Formula; Space group; Case; Functional; Remark; Result; expt.
Mg₂CdZnO₄; P4̄m2; pressurized to 8 GPa; DFT-r2SCAN; -; dilatation ΔV/V -5.422 %; -
FePb2; Fmmm; -; BLYP; -; "electronic density of states near the Fermi level (within about 0.4 eV) 1.000 states/eV per atom; largest local magnetic moment (spin contribution) 2.666 μB"; -
ε-trinickel nitride; -; (101̄0) plane strained biaxially by +2.4%; DFT-r2SCAN; -; lowest zone-centre optic mode frequency (negative when imaginary) 131.8 cm-1; -
CoCuAu₈; Cmmm; -; PET-OMat-S (machine-learned potential); "not the ground state; doubtful: it relaxed to a cell whose proportions differ from the given one's by over 8%"; heat of formation 0.0 eV atom⁻¹; -
α-TiPd; -; +2.4% biaxial strain in (100), no Poisson relaxation; DFT (LDA); without LO-TO splitting; highest Γ-point phonon frequency 231 cm-1; -
LiIrO₂; R3̄m; -; r2SCAN+D3(BJ); -; heat of formation -1.2 eV atom⁻¹; -
Cu₂AlBSe₄; I4̄; +3% strain along the [001] axis, no transverse cell relaxation; DFT-r2SCAN; -; calculated Eg (direct) 1.637 eV; -
LaHg₃Al; I4mm; (001) plane strained biaxially by -1%; DFT-r2SCAN; -; V/N 24 Å3/atom; -
LaBiAl₂O₆; R3; (0001) plane strained biaxially by +2%; DFT-r2SCAN; -; "E(ε) − E(0) 11.71 meV per atom; mean in-plane stress σ∥ (positive = tensile) 8.258 GPa"; -
Ba3In2O6; I4/mmm; +3% shear strain between [110] and [001]; DFT-r2SCAN; -; lowest zone-centre optic mode frequency (negative when imaginary) 59.78 cm-1; -
Sn₃S₅Se; P31m; (0001) plane strained biaxially by -0.75%; rVV10; without LO-TO splitting; highest Γ-point phonon frequency 309 cm-1; -
Sn₃Ge₂Si₃; P3m1; pressurized to 0.5 GPa; GFN1-xTB (tight binding); -; V/N 26 Å3/atom; -
KInSe; Cmcm; -; DFT-r2SCAN; -; lowest zone-centre optic mode frequency (negative when imaginary) 52.90 cm-1; -
SrAg₂Al; R3m; -; DFT-HSE06; -; heat of formation -0.2 eV atom⁻¹; -
Ta6SeS; Pm-3; -; OFR2; doubtful: the cell and its end members may not have kept one structure; alloy formation enthalpy from the Pm3̄n parent compounds Ta₃Se and Ta₃S 5.920 meV per atom; -
lithium hexafluorotitanate (Li₂TiF₆); P3̄1m; -; DFT-r2SCAN; doubtful; mh* (harmonic average over directions) 2.148 m0; -
Ba5Ca3Cd2; P1; -; DFT-r2SCAN; -; "D_calc 3.661 g/cc; average nearest-neighbor distance 3.455 Å; a-axis length 7.700 Å; lattice parameter b 7.857 Å; length of lattice vector c 8.331 Å; mean bond length at the Ca site for 2-fold coordination 3.407 Å"; -
TaVB₄; P6/mmm; -; OFR2; -; electronic density of states near the Fermi level (within about 0.2 eV) 0.388 states/eV per atom; -
CdTiTeO6; P312; -; DFT-PBEsol; -; electron band mass 0.43 m0; -
HfNb₂Mo₅; I4/mmm; -; PET-OMAD-S (machine-learned potential); -; "elastic constant C44 43.28 GPa; νH 0.368; speed of sound (longitudinal, polycrystalline) 5.108 km s⁻¹; polycrystalline transverse sound velocity 2.332 km s⁻¹; Debye temperature from elastic constants 308.5 K"; -
Ti₆C₅; C2/m; -; HSEsol; -; electronic density of states near the Fermi level (within about 0.4 eV) 0.219 states/eV per atom; -
Sr2CuO4; I4/mmm; at 4 GPa; DFT-HSE06; without LO-TO splitting; highest Γ-point phonon frequency 576 cm-1; -
Cu₃Al; Pmm2; -; DFT-r2SCAN; -; heat of formation -0.2 eV atom⁻¹; Cu3Al (phase not stated): formation enthalpy = -16.8 kcal/mol (298 K)
LaY₃Pd₄O₁₀; Pm; +2.4% biaxial strain in (001), no Poisson relaxation; DFT-PBEsol; doubtful; "average ε∞ 7.575; direction-averaged n(0) 2.752"; -